Calculated properties

Q: What does r²SCAN give for Br2 C1 La2 (R-3m, No. 166)?
A: The r2SCAN gap without SOC is 0.63 eV.

Task: estimate the r²SCAN result for S3 Ta1 (P21/m, No. 11).
Answer: r2SCAN gap without SOC 0.15 eV
In the lab, S3 Ta1 (orthorhombic, C2221) shows a band gap of 0.14 eV (Peierls (CDW) gap, low-temperature state below 215 K, resistivity vs temperature).